Computed values

MgZr8 [Cmcm] by r2SCAN meta-GGA => net moment 0.00 μB per atom